Relaxed structures from a DFT study of Zr at the coincidence interface of Mo(110) with Ta-terminated WC-type TaN(0001)

They can include metastable forms and reference structures, such as a clean host or a free molecule. Learned potentials proposed many of the starting structures, and made any amorphous part.

A periodic cell (Mo89N42Ta56Zr), relaxed in r2SCAN with the first 43 atoms held:
188
Lattice="0 7.7175 0 -13.6428 0 0 -0.8689 -1.413 24.5561" pbc="T T T"
Mo -1.758 2.197 0.004
N -2.921 0.584 20.647
N -0.978 2.755 20.648
N -3.889 3.339 20.65
N -1.952 5.534 20.647
N -7.773 -1.166 20.66
N -10.701 -0.664 20.681
N -13.643 -0.034 20.654
N -5.828 1.098 20.654
N -8.746 1.564 20.668
N -11.68 2.104 20.679
N -6.8 3.826 20.656
N -9.723 4.302 20.677
N -12.662 4.89 20.669
N -4.857 6.083 20.653
Ta -3.247 -0.994 22.13
Ta -6.16 -0.54 22.134
Ta -9.056 -0.163 22.14
Ta -11.999 0.39 22.127
Ta -1.297 1.133 22.113
Ta -4.219 1.757 22.135
Ta -7.124 2.152 22.134
Ta -10.029 2.562 22.143
Ta -12.984 3.204 22.12
Ta -2.275 3.939 22.121
Ta -5.192 4.478 22.135
Ta -8.088 4.849 22.136
Ta -11.01 5.319 22.138
Ta -13.963 6.031 22.116
Mo -5.319 0.777 24.472
Mo -13.533 0.854 24.507
Mo -8.064 0.914 24.455
Mo -10.793 0.975 24.521
Mo -3.522 3.332 24.538
Mo -14.448 3.413 24.513
Mo -6.231 3.389 24.458
Mo -11.696 3.512 24.545
Mo -8.98 3.528 24.464
Mo -4.416 5.9 24.501
Mo -12.614 6.034 24.532
Mo -7.147 6.01 24.453
Mo -1.721 5.962 24.546
Mo -9.89 6.125 24.488
Mo -8.101 1.011 2.143
Mo -5.384 0.982 2.135
Mo -6.29 3.565 2.133
Mo -7.195 6.149 2.134
Mo -4.478 6.118 2.147
Mo -13.56 0.985 2.211
Mo -10.835 1.015 2.178
Mo -2.659 0.966 2.176
Mo -3.569 3.541 2.16
Mo -0.825 3.545 2.198
Mo -11.746 3.581 2.196
Mo -9.009 3.587 2.152
Mo -12.654 6.142 2.211
Mo -1.737 6.111 2.183
Mo -9.917 6.16 2.168
Mo -12.649 2.28 4.402
Mo -9.918 2.291 4.395
Mo -7.206 2.287 4.376
Mo -4.482 2.267 4.385
Mo -1.746 2.271 4.4
Mo -13.561 4.85 4.402
Mo -5.384 4.843 4.373
Mo -2.657 4.837 4.387
Mo -10.824 4.857 4.404
Mo -8.104 4.862 4.391
Mo -11.733 7.427 4.402
Mo -9.015 7.439 4.386
Mo -6.295 7.425 4.371
Mo -3.564 7.407 4.377
Mo -0.835 7.421 4.402
Mo -13.554 0.988 6.623
Mo -10.834 1.005 6.631
Mo -8.118 0.999 6.631
Mo -5.371 1.006 6.589
Mo -2.655 0.993 6.609
Mo -11.736 3.568 6.632
Mo -9.023 3.566 6.64
Mo -6.294 3.558 6.631
Mo -3.558 3.563 6.608
Mo -0.827 3.566 6.618
Mo -12.644 6.142 6.626
Mo -9.923 6.14 6.64
Mo -7.214 6.111 6.598
Mo -4.467 6.121 6.609
Mo -1.738 6.13 6.607
Mo -3.505 -0.325 8.838
Mo -0.839 -0.295 8.808
Mo -12.658 2.295 8.844
Mo -4.466 2.264 8.848
Mo -1.729 2.275 8.813
Mo -2.636 4.824 8.833
Mo -13.565 4.866 8.823
Mo -11.732 -0.272 8.86
Mo -9.066 -0.278 8.894
Zr -6.289 -0.314 8.886
Mo -9.927 2.298 8.889
Mo -7.223 2.307 8.9
Mo -8.109 4.835 8.903
Mo -5.36 4.784 8.866
Mo -10.831 4.863 8.871
Mo -2.658 0.929 11.032
Mo -3.553 3.466 11.041
Mo -12.647 6.199 11.041
Mo -5.336 0.891 11.15
Mo -13.565 1 11.064
Mo -10.849 1.111 11.101
Mo -6.265 3.479 11.133
Mo -9.03 3.618 11.141
Mo -0.836 3.553 11.087
Mo -11.744 3.663 11.061
Mo -4.454 6.011 11.08
Mo -1.742 6.104 11.073
Mo -9.936 6.232 11.126
Mo -8.107 1.005 11.151
Mo -7.196 6.076 11.173
Ta -6.174 -0.501 13.469
Ta -9.066 -0.128 13.464
Ta -11.994 0.365 13.462
Ta -1.3 1.1 13.477
Ta -4.225 1.773 13.464
Ta -7.14 2.192 13.469
Ta -10.034 2.582 13.457
Ta -12.984 3.165 13.473
Ta -2.278 3.918 13.481
Ta -5.2 4.504 13.466
Ta -8.098 4.884 13.463
Ta -11.009 5.315 13.454
Ta -13.965 5.986 13.477
Ta -3.255 6.718 13.471
N -10.702 -0.663 14.92
N -13.641 -0.054 14.93
N -2.927 0.582 14.948
N -5.833 1.113 14.947
N -8.75 1.58 14.939
N -11.679 2.095 14.915
N -0.978 2.74 14.944
N -6.802 3.843 14.947
N -9.726 4.312 14.929
N -12.658 4.871 14.919
N -1.954 5.526 14.948
N -4.862 6.092 14.947
N -7.777 6.569 14.944
N -3.895 3.345 14.951
Ta -6.165 -0.565 16.36
Ta -9.086 -0.065 16.357
Ta -12.01 0.478 16.351
Ta -1.293 1.081 16.356
Ta -4.217 1.658 16.359
Ta -7.138 2.175 16.359
Ta -10.061 2.681 16.354
Ta -12.984 3.248 16.354
Ta -2.268 3.852 16.36
Ta -5.191 4.409 16.359
Ta -8.112 4.912 16.358
Ta -11.036 5.434 16.351
Ta -13.96 6.023 16.355
Ta -3.243 6.618 16.359
N -10.709 -0.623 17.799
N -13.634 -0.04 17.796
N -2.915 0.549 17.798
N -5.836 1.086 17.801
N -8.759 1.593 17.802
N -11.683 2.138 17.798
N -0.965 2.732 17.797
N -3.89 3.307 17.8
N -6.81 3.827 17.802
N -9.735 4.341 17.8
N -12.658 4.906 17.796
N -1.94 5.503 17.798
N -4.863 6.058 17.8
N -7.785 6.568 17.801
Ta -3.242 -1.1 19.239
Ta -6.162 -0.572 19.242
Ta -9.085 -0.07 19.245
Ta -12.009 0.482 19.242
Ta -1.292 1.085 19.235
Ta -4.216 1.655 19.24
Ta -7.136 2.167 19.243
Ta -10.06 2.678 19.247
Ta -12.983 3.255 19.24
Ta -2.267 3.855 19.237
Ta -5.189 4.404 19.241
Ta -8.111 4.905 19.244
Ta -11.035 5.435 19.245
Ta -13.959 6.029 19.238

A slab (Mo90N42Ta56Zr), relaxed in r2SCAN with the first 43 atoms held:
189
Lattice="0 7.7175 0 -13.6428 0 0 0 0 35.09" pbc="T T F"
N -2.921 0.584 13.675
N -5.828 1.098 13.682
N -8.746 1.564 13.696
N -11.68 2.104 13.707
N -0.978 2.755 13.675
N -3.889 3.339 13.678
N -6.8 3.826 13.684
N -9.723 4.302 13.704
N -12.662 4.89 13.697
N -1.952 5.534 13.675
N -4.857 6.083 13.681
N -7.773 6.551 13.688
N -10.701 7.053 13.709
N 0 7.683 13.682
Ta -1.297 1.133 15.141
Ta -12.984 3.204 15.148
Ta -2.275 3.939 15.149
Ta -0.32 6.031 15.143
Ta -11.999 0.39 15.154
Ta -4.219 1.757 15.163
Ta -7.124 2.152 15.162
Ta -10.029 2.562 15.171
Ta -5.192 4.478 15.163
Ta -8.088 4.849 15.164
Ta -11.01 5.319 15.166
Ta -3.247 6.723 15.158
Ta -6.16 7.177 15.162
Ta -9.056 7.554 15.168
Mo -5.319 0.777 17.499
Mo -13.533 0.854 17.535
Mo -8.064 0.914 17.482
Mo -10.793 0.975 17.549
Mo -6.231 3.389 17.485
Mo -0.805 3.413 17.541
Mo -8.98 3.528 17.492
Mo -4.416 5.9 17.528
Mo -7.147 6.01 17.481
Mo -9.89 6.125 17.516
Mo -2.626 0.784 17.587
Mo -3.522 3.332 17.566
Mo -11.696 3.512 17.573
Mo -12.614 6.034 17.56
Mo -1.721 5.962 17.573
Zr -4.618 7.541 4.331
Ta -12.005 0.524 6.501
Ta -1.282 1.072 6.477
Ta -4.213 1.645 6.524
Ta -7.123 2.17 6.479
Ta -10.044 2.728 6.503
Ta -12.975 3.266 6.502
Ta -2.266 3.828 6.489
Ta -5.179 4.383 6.462
Ta -8.115 4.919 6.498
Ta -11.033 5.477 6.506
Ta -0.31 6.026 6.495
Ta -3.207 6.553 6.54
Ta -9.085 7.68 6.502
Ta -6.214 7.113 6.551
N -2.905 0.527 7.965
N -5.836 1.079 7.969
N -8.763 1.615 7.966
N -11.682 2.166 7.971
N -0.957 2.72 7.959
N -3.88 3.301 7.97
N -6.814 3.821 7.957
N -9.734 4.366 7.974
N -12.651 4.925 7.969
N -1.907 5.464 7.981
N -4.862 6.029 7.964
N -7.82 6.567 7.991
N -10.709 7.127 7.972
N -13.626 7.684 7.961
Ta -12.008 0.506 9.382
Ta -1.287 1.068 9.372
Ta -4.211 1.628 9.382
Ta -7.136 2.166 9.377
Ta -10.06 2.708 9.384
Ta -12.98 3.264 9.38
Ta -2.259 3.827 9.377
Ta -5.189 4.382 9.372
Ta -8.114 4.915 9.384
Ta -11.034 5.465 9.384
Ta -0.309 6.026 9.379
Ta -3.235 6.588 9.384
Ta -6.164 7.132 9.389
Ta -9.089 7.672 9.386
N -2.913 0.534 10.82
N -5.835 1.075 10.824
N -8.758 1.603 10.831
N -11.682 2.153 10.83
N -0.963 2.727 10.819
N -3.888 3.292 10.818
N -6.809 3.821 10.823
N -9.733 4.354 10.833
N -12.657 4.916 10.827
N -1.936 5.49 10.82
N -4.861 6.041 10.821
N -7.786 6.569 10.83
N -10.708 7.111 10.832
N -13.632 7.682 10.822
Ta -12.009 0.488 12.272
Ta -1.292 1.083 12.261
Ta -4.215 1.649 12.265
Ta -7.134 2.166 12.269
Ta -10.059 2.683 12.277
Ta -12.984 3.258 12.269
Ta -2.267 3.85 12.262
Ta -5.188 4.397 12.265
Ta -8.109 4.906 12.272
Ta -11.034 5.44 12.276
Ta -0.317 6.03 12.265
Ta -3.241 6.611 12.264
Ta -6.161 7.142 12.269
Ta -9.084 7.651 12.275
Mo -4.435 2.128 19.747
Mo -9.878 2.175 19.734
Mo -7.157 2.155 19.709
Mo -10.791 4.749 19.747
Mo -8.063 4.738 19.711
Mo -5.344 4.707 19.73
Mo -8.97 7.317 19.721
Mo -6.25 7.288 19.715
Mo -1.695 2.131 19.784
Mo -12.62 2.167 19.781
Mo -13.528 4.728 19.797
Mo -2.607 4.698 19.769
Mo -11.707 7.32 19.761
Mo -3.523 7.269 19.759
Mo -0.789 7.288 19.798
Mo -13.521 0.866 21.991
Mo -10.789 0.875 21.975
Mo -8.068 0.871 21.955
Mo -5.346 0.858 21.962
Mo -2.619 0.861 21.989
Mo -11.696 3.443 21.983
Mo -8.975 3.447 21.959
Mo -6.255 3.435 21.956
Mo -3.528 3.429 21.981
Mo -0.794 3.438 21.993
Mo -12.607 6.013 21.989
Mo -9.882 6.021 21.966
Mo -7.162 6.012 21.954
Mo -4.437 6 21.971
Mo -1.708 6.01 21.993
Mo -12.612 2.154 24.214
Mo -9.882 2.154 24.203
Mo -7.158 2.156 24.198
Mo -4.434 2.156 24.204
Mo -1.701 2.154 24.215
Mo -13.522 4.726 24.214
Mo -10.792 4.727 24.209
Mo -8.065 4.728 24.198
Mo -5.343 4.729 24.201
Mo -2.613 4.727 24.213
Mo -11.702 7.299 24.212
Mo -8.973 7.3 24.199
Mo -6.251 7.301 24.199
Mo -3.524 7.3 24.209
Mo -0.79 7.299 24.215
Mo -10.79 0.868 26.448
Mo -8.066 0.869 26.441
Mo -5.342 0.867 26.443
Mo -2.615 0.868 26.449
Mo -11.7 3.44 26.45
Mo -8.974 3.441 26.443
Mo -6.25 3.44 26.441
Mo -3.525 3.441 26.448
Mo -9.882 6.013 26.445
Mo -7.158 6.013 26.44
Mo -4.434 6.013 26.445
Mo -13.523 0.868 26.453
Mo -0.792 3.44 26.452
Mo -12.612 6.013 26.452
Mo -1.704 6.013 26.451
Mo -12.613 2.152 28.574
Mo -9.882 2.151 28.573
Mo -7.157 2.155 28.57
Mo -4.431 2.16 28.573
Mo -1.701 2.159 28.575
Mo -13.524 4.727 28.575
Mo -10.791 4.723 28.573
Mo -8.065 4.725 28.571
Mo -5.34 4.732 28.572
Mo -2.611 4.732 28.575
Mo -11.702 7.296 28.574
Mo -8.973 7.296 28.572
Mo -6.248 7.303 28.571
Mo -3.521 7.305 28.574
Mo -0.791 7.302 28.575

A slab (Mo90N42Ta56Zr), relaxed in r2SCAN with the first 43 atoms held:
189
Lattice="0 7.7175 0 -13.6428 0 0 0 0 35.09" pbc="T T F"
N -2.921 0.584 13.675
N -5.828 1.098 13.682
N -8.746 1.564 13.696
N -11.68 2.104 13.707
N -0.978 2.755 13.675
N -3.889 3.339 13.678
N -6.8 3.826 13.684
N -9.723 4.302 13.704
N -12.662 4.89 13.697
N -1.952 5.534 13.675
N -4.857 6.083 13.681
N -7.773 6.551 13.688
N -10.701 7.053 13.709
N 0 7.683 13.682
Ta -1.297 1.133 15.141
Ta -12.984 3.204 15.148
Ta -2.275 3.939 15.149
Ta -0.32 6.031 15.143
Ta -11.999 0.39 15.154
Ta -4.219 1.757 15.163
Ta -7.124 2.152 15.162
Ta -10.029 2.562 15.171
Ta -5.192 4.478 15.163
Ta -8.088 4.849 15.164
Ta -11.01 5.319 15.166
Ta -3.247 6.723 15.158
Ta -6.16 7.177 15.162
Ta -9.056 7.554 15.168
Mo -5.319 0.777 17.499
Mo -13.533 0.854 17.535
Mo -8.064 0.914 17.482
Mo -10.793 0.975 17.549
Mo -6.231 3.389 17.485
Mo -0.805 3.413 17.541
Mo -8.98 3.528 17.492
Mo -4.416 5.9 17.528
Mo -7.147 6.01 17.481
Mo -9.89 6.125 17.516
Mo -2.626 0.784 17.587
Mo -3.522 3.332 17.566
Mo -11.696 3.512 17.573
Mo -12.614 6.034 17.56
Mo -1.721 5.962 17.573
Zr -7.546 0.373 4.334
Ta -12.007 0.515 6.501
Ta -1.286 1.08 6.496
Ta -4.207 1.624 6.477
Ta -7.136 2.193 6.528
Ta -10.044 2.717 6.483
Ta -12.966 3.282 6.5
Ta -2.257 3.822 6.498
Ta -5.191 4.378 6.49
Ta -8.102 4.929 6.466
Ta -11.037 5.468 6.5
Ta -0.313 6.032 6.502
Ta -3.235 6.58 6.493
Ta -6.131 7.102 6.542
Ta -9.136 7.659 6.555
N -2.907 0.524 7.957
N -5.828 1.074 7.968
N -8.759 1.622 7.974
N -11.686 2.166 7.966
N -0.963 2.725 7.965
N -3.882 3.275 7.957
N -6.803 3.845 7.974
N -9.737 4.366 7.961
N -12.657 4.921 7.971
N -1.933 5.484 7.963
N -4.831 6.015 7.982
N -7.785 6.572 7.969
N -10.743 7.115 7.993
N -13.632 7.685 7.967
Ta -12.012 0.507 9.384
Ta -1.289 1.07 9.375
Ta -4.212 1.624 9.372
Ta -7.135 2.169 9.386
Ta -10.059 2.709 9.381
Ta -12.983 3.265 9.38
Ta -2.262 3.827 9.374
Ta -5.183 4.377 9.379
Ta -8.112 4.92 9.377
Ta -11.036 5.461 9.386
Ta -0.315 6.026 9.378
Ta -3.233 6.587 9.376
Ta -6.158 7.132 9.387
Ta -9.087 7.672 9.395
N -2.913 0.534 10.817
N -5.834 1.075 10.824
N -8.758 1.603 10.833
N -11.682 2.154 10.83
N -0.964 2.729 10.82
N -3.887 3.288 10.817
N -6.809 3.824 10.825
N -9.733 4.354 10.831
N -12.658 4.916 10.827
N -1.938 5.491 10.819
N -4.858 6.041 10.821
N -7.783 6.569 10.828
N -10.711 7.11 10.834
N -13.633 7.681 10.823
Ta -12.009 0.488 12.273
Ta -1.293 1.083 12.261
Ta -4.214 1.648 12.264
Ta -7.134 2.166 12.27
Ta -10.059 2.683 12.276
Ta -12.984 3.258 12.269
Ta -2.267 3.85 12.261
Ta -5.187 4.397 12.267
Ta -8.109 4.907 12.271
Ta -11.035 5.44 12.276
Ta -0.317 6.03 12.265
Ta -3.241 6.611 12.264
Ta -6.16 7.142 12.269
Ta -9.084 7.651 12.276
Mo -4.435 2.128 19.747
Mo -9.878 2.175 19.734
Mo -7.157 2.155 19.708
Mo -10.791 4.749 19.747
Mo -8.063 4.738 19.711
Mo -5.344 4.707 19.73
Mo -8.97 7.317 19.721
Mo -6.25 7.288 19.715
Mo -1.695 2.132 19.784
Mo -12.62 2.167 19.781
Mo -13.528 4.728 19.797
Mo -2.607 4.698 19.769
Mo -11.707 7.32 19.761
Mo -3.523 7.269 19.759
Mo -0.789 7.288 19.798
Mo -13.521 0.866 21.991
Mo -10.789 0.875 21.975
Mo -8.068 0.871 21.955
Mo -5.346 0.858 21.962
Mo -2.619 0.861 21.989
Mo -11.697 3.444 21.983
Mo -8.975 3.447 21.959
Mo -6.255 3.435 21.956
Mo -3.528 3.429 21.981
Mo -0.794 3.439 21.993
Mo -12.607 6.013 21.989
Mo -9.882 6.021 21.966
Mo -7.162 6.012 21.954
Mo -4.437 6 21.971
Mo -1.708 6.01 21.993
Mo -12.612 2.154 24.213
Mo -9.882 2.154 24.203
Mo -7.158 2.156 24.198
Mo -4.434 2.156 24.204
Mo -1.701 2.154 24.215
Mo -13.522 4.726 24.214
Mo -10.792 4.727 24.209
Mo -8.065 4.728 24.198
Mo -5.343 4.729 24.201
Mo -2.613 4.727 24.213
Mo -11.702 7.299 24.212
Mo -8.973 7.3 24.199
Mo -6.251 7.301 24.199
Mo -3.524 7.3 24.209
Mo -0.79 7.299 24.215
Mo -10.791 0.868 26.447
Mo -8.066 0.869 26.441
Mo -5.342 0.867 26.443
Mo -2.615 0.868 26.449
Mo -11.701 3.44 26.45
Mo -8.974 3.441 26.443
Mo -6.25 3.44 26.441
Mo -3.525 3.441 26.447
Mo -9.882 6.013 26.445
Mo -7.158 6.013 26.44
Mo -4.434 6.013 26.445
Mo -13.523 0.868 26.453
Mo -0.792 3.44 26.452
Mo -12.612 6.013 26.452
Mo -1.704 6.013 26.451
Mo -12.614 2.152 28.574
Mo -9.882 2.151 28.573
Mo -7.157 2.155 28.57
Mo -4.431 2.16 28.573
Mo -1.701 2.158 28.575
Mo -13.524 4.727 28.575
Mo -10.792 4.723 28.573
Mo -8.066 4.725 28.57
Mo -5.34 4.732 28.572
Mo -2.611 4.732 28.575
Mo -11.702 7.296 28.573
Mo -8.974 7.296 28.572
Mo -6.249 7.302 28.57
Mo -3.521 7.305 28.574
Mo -0.791 7.302 28.575

A slab (Mo89N42Ta56Zr), relaxed in r2SCAN with the first 43 atoms held:
188
Lattice="0 7.7175 0 -13.6428 0 0 0 0 35.09" pbc="T T F"
N -2.921 0.584 13.675
N -5.828 1.098 13.682
N -8.746 1.564 13.696
N -11.68 2.104 13.707
N -0.978 2.755 13.675
N -3.889 3.339 13.678
N -6.8 3.826 13.684
N -9.723 4.302 13.704
N -12.662 4.89 13.697
N -1.952 5.534 13.675
N -4.857 6.083 13.681
N -7.773 6.551 13.688
N -10.701 7.053 13.709
N 0 7.683 13.682
Ta -1.297 1.133 15.141
Ta -12.984 3.204 15.148
Ta -2.275 3.939 15.149
Ta -0.32 6.031 15.143
Ta -11.999 0.39 15.154
Ta -4.219 1.757 15.163
Ta -7.124 2.152 15.162
Ta -10.029 2.562 15.171
Ta -5.192 4.478 15.163
Ta -8.088 4.849 15.164
Ta -11.01 5.319 15.166
Ta -3.247 6.723 15.158
Ta -6.16 7.177 15.162
Ta -9.056 7.554 15.168
Mo -5.319 0.777 17.499
Mo -13.533 0.854 17.535
Mo -8.064 0.914 17.482
Mo -10.793 0.975 17.549
Mo -6.231 3.389 17.485
Mo -0.805 3.413 17.541
Mo -8.98 3.528 17.492
Mo -4.416 5.9 17.528
Mo -7.147 6.01 17.481
Mo -9.89 6.125 17.516
Mo -2.626 0.784 17.587
Mo -3.522 3.332 17.566
Mo -11.696 3.512 17.573
Mo -12.614 6.034 17.56
Mo -1.721 5.962 17.573
Ta -12.003 0.514 6.506
Ta -1.284 1.071 6.501
Ta -4.21 1.624 6.5
Ta -7.134 2.171 6.504
Ta -10.056 2.718 6.508
Ta -12.978 3.272 6.504
Ta -2.26 3.829 6.5
Ta -5.185 4.379 6.501
Ta -8.108 4.925 6.506
Ta -11.03 5.474 6.507
Ta -0.309 6.03 6.502
Ta -3.235 6.586 6.5
Ta -6.16 7.134 6.503
Ta -9.082 7.68 6.507
N -2.911 0.523 7.968
N -5.835 1.071 7.97
N -8.758 1.614 7.976
N -11.68 2.165 7.975
N -0.961 2.725 7.97
N -3.886 3.28 7.968
N -6.809 3.824 7.972
N -9.732 4.368 7.976
N -12.655 4.924 7.974
N -1.936 5.484 7.968
N -4.86 6.035 7.969
N -7.784 6.577 7.974
N -10.706 7.125 7.976
N -13.629 7.683 7.971
Ta -12.007 0.506 9.383
Ta -1.288 1.07 9.376
Ta -4.213 1.625 9.376
Ta -7.136 2.166 9.381
Ta -10.059 2.708 9.385
Ta -12.982 3.266 9.381
Ta -2.263 3.829 9.376
Ta -5.187 4.379 9.378
Ta -8.111 4.918 9.383
Ta -11.033 5.465 9.385
Ta -0.314 6.027 9.378
Ta -3.238 6.587 9.376
Ta -6.162 7.132 9.379
Ta -9.085 7.671 9.385
N -2.913 0.534 10.819
N -5.835 1.074 10.823
N -8.758 1.602 10.832
N -11.682 2.153 10.831
N -0.964 2.729 10.821
N -3.887 3.29 10.819
N -6.809 3.822 10.825
N -9.733 4.354 10.833
N -12.657 4.916 10.827
N -1.939 5.491 10.819
N -4.861 6.042 10.821
N -7.783 6.57 10.828
N -10.707 7.11 10.833
N -13.632 7.681 10.823
Ta -12.009 0.488 12.272
Ta -1.292 1.083 12.262
Ta -4.215 1.648 12.265
Ta -7.134 2.166 12.27
Ta -10.059 2.683 12.277
Ta -12.984 3.258 12.269
Ta -2.267 3.85 12.262
Ta -5.188 4.398 12.267
Ta -8.109 4.907 12.272
Ta -11.034 5.44 12.276
Ta -0.317 6.03 12.265
Ta -3.241 6.611 12.263
Ta -6.161 7.142 12.268
Ta -9.084 7.651 12.275
Mo -4.435 2.125 19.746
Mo -9.879 2.173 19.733
Mo -7.155 2.153 19.709
Mo -10.792 4.748 19.745
Mo -8.064 4.736 19.708
Mo -5.343 4.705 19.731
Mo -8.968 7.316 19.721
Mo -6.249 7.286 19.715
Mo -1.698 2.13 19.786
Mo -12.622 2.166 19.777
Mo -13.532 4.725 19.798
Mo -2.61 4.697 19.769
Mo -11.711 7.317 19.761
Mo -3.524 7.267 19.761
Mo -0.791 7.287 19.797
Mo -13.527 0.864 21.993
Mo -10.791 0.874 21.97
Mo -8.068 0.868 21.951
Mo -5.345 0.855 21.965
Mo -2.622 0.858 21.995
Mo -11.7 3.441 21.98
Mo -8.974 3.444 21.956
Mo -6.255 3.431 21.953
Mo -3.529 3.428 21.99
Mo -0.795 3.439 21.99
Mo -12.609 6.012 21.985
Mo -9.883 6.019 21.962
Mo -7.158 6.009 21.955
Mo -4.436 5.999 21.977
Mo -1.711 6.009 21.997
Mo -1.707 2.145 24.224
Mo -12.615 2.15 24.207
Mo -9.885 2.152 24.194
Mo -7.152 2.155 24.201
Mo -4.438 2.154 24.209
Mo -13.531 4.721 24.217
Mo -10.792 4.724 24.199
Mo -8.065 4.726 24.191
Mo -5.341 4.731 24.21
Mo -2.612 4.722 24.219
Mo -11.705 7.295 24.203
Mo -8.973 7.298 24.19
Mo -6.251 7.301 24.2
Mo -3.525 7.297 24.217
Mo -0.792 7.293 24.216
Mo -13.517 0.868 26.444
Mo -10.789 0.863 26.432
Mo -8.071 0.87 26.421
Mo -11.702 3.442 26.439
Mo -8.975 3.433 26.431
Mo -6.262 3.433 26.428
Mo -3.526 3.438 26.443
Mo -0.783 3.441 26.44
Mo -12.609 6.005 26.432
Mo -9.886 6.011 26.43
Mo -7.167 6.007 26.431
Mo -4.441 6.002 26.447
Mo -5.328 0.85 26.471
Mo -2.609 0.874 26.451
Mo -1.721 6.025 26.479
Mo -9.883 2.136 28.56
Mo -7.177 2.15 28.579
Mo -12.602 2.17 28.563
Mo -4.478 2.226 28.578
Mo -1.697 2.163 28.564
Mo -13.508 4.724 28.584
Mo -10.793 4.732 28.56
Mo -8.079 4.701 28.561
Mo -5.348 4.721 28.561
Mo -2.568 4.659 28.581
Mo -11.7 7.299 28.566
Mo -8.98 7.286 28.563
Mo -6.349 7.299 28.575
Mo -0.693 7.297 28.578
Zr -3.524 7.3 28.922
